Computed values

Crystal & Symmetry & System & Method & Remark & Result \\
\hline
Co4GeSi & #123 & in the unit cell of Pt4GeSi & r2SCAN & doubtful & spin polarization near EF -4.18 % \\
B2Ba2CoO6 & #166 & (0001)-plane biaxial strain: +2.4% & PBEsol & - & spin polarization near EF -99.95 %; highest spin moment of any atom 2.580 μ_B; E_strain 12.15 meV per atom; average in-plane normal stress (+ tensile, − compressive) 6.841 GPa \\
C6Mn23 & #225 & at 1.5 gigapascals & BEEF-vdW & doubtful: the cells may be in different spin or electronic states, so their differences needn't come from the stated change & spin polarization near EF 9.10 %; highest spin moment of any atom 2.230 μ_B \\
AlCo2Cu2Ir & #44 & - & r2SCAN & - & spin polarization near EF -53.23 %; highest spin moment of any atom 1.928 μ_B \\